We ran PET-OMat-S (machine-learned potential) on SnHf2 (space group Cmmm, no. 65) (-1% biaxial strain in the (100) plane) and found that its lowest optical phonon at the zone centre (negative if imaginary) is 83.67 cm⁻¹. When SiO2 (silica) (space group I41/amd, no. 141) is calculated with LC-ωPBE, the calculated band gap is 14.40 eV. In the lab, SiO2 (quartz, P3121) shows a band gap of 9.0 eV (approximate). We ran HSE06 hybrid DFT on Ni2AuTa (space group I4/mmm, no. 139) (on the lattice of TaRhNi2) and found that its calculated band gap is 0.00 eV. When Rb3AgBr2 (space group I4/mmm) is calculated with MACE-MPA-0 (machine-learned potential), the bulk modulus is 10 GPa.